Simulation summary

Within r2SCAN, Ni4Sb [I4/m, no. 87] is found to have a mean atomic volume of 12.1 Å³/atom.